Crystal; Space group; Theory; Remark; Result
MoZn5; P-62m; HISS; -; calculated band gap 0.00 eV
CsCl-type PuSe; -; WC; doubtful: the average over energy may be far from the value at the Fermi level itself, and can even change the other way; "electronic DOS in a window of about ±0.2 eV centered on the Fermi energy 1.697 states/eV per atom; mean Fermi speed 1.045 10⁵ m/s"